Calculated properties

Task: estimate the HSE06 result for Ta$_3$NbRh$_4$In$_2$ [Amm2] ((010) in-plane biaxial strain of +1.6%).
Answer: density of states within about 0.2 eV of the Fermi level 0.396 states/eV per atom, energy relative to the unstrained cell 7.334 meV/atom and mean in-plane stress, positive in tension 4.199 GPa

Task: estimate the TM result for Ti$_2$IrAl$_3$ [R$\bar{3}$m].
Answer: density of states within about 0.2 eV of the Fermi level 0.715 states/eV per atom

Q: What does MS2 give for NiAg$_2$Sn$_2$ [P$\bar{6}$m2] (using the NiCu$_2$Sn$_2$ cell parameters)?
A: The density of states within about 0.2 eV of the Fermi level is 0.226 states/eV per atom.

Task: estimate the PBEsol result for TaNbCN [P6$_3$mc].
Answer: density of states within about 0.2 eV of the Fermi level 0.307 states/eV per atom, shear modulus (Hill average) 184.9 GPa, Young's modulus (Hill average) 464.8 GPa, elastic constant C11 551.3 GPa, elastic constant C12 159.2 GPa and elastic constant C13 210.0 GPa

Q: What does HSE06 give for Al$_2$Ir [C2/m] (using the Al$_2$Cu cell parameters)?
A: The density of states within about 0.2 eV of the Fermi level is 0.293 states/eV per atom.

Task: estimate the HISS result for MnPt$_5$ [Cmmm] ((010) in-plane biaxial strain of +2%).
Answer: density of states within about 0.2 eV of the Fermi level 0.308 states/eV per atom, spin polarisation near the Fermi level -16.21 % and largest spin moment on one atom 4.423 μB

Task: estimate the r2SCAN result for Hf$_2$TaCN [R3m].
Answer: density of states within about 0.2 eV of the Fermi level 0.198 states/eV per atom, Drude plasma energy (mean over directions) 3.406 eV, Drude plasma energy (in the basal plane) 3.107 eV, Drude plasma energy (along c) 3.935 eV, resistivity times mean free path, ρλ (mean over directions) 24.33 10⁻¹⁶ Ω m² and resistivity times mean free path, ρλ (in the basal plane) 28.17 10⁻¹⁶ Ω m²

Task: estimate the HSE06 result for La$_4$AlGa$_3$ [Cm].
Answer: density of states within about 0.2 eV of the Fermi level 0.612 states/eV per atom